Computed values

Calculations on a neutral N vacancy in α-Y2NCl3 (24-site supercell, all Δμ = 0 relative to the elemental phases) with DFT-LDA (remark: doubtful: it includes the strain energy of another functional's geometry) yield a formation energy of 5.39 eV.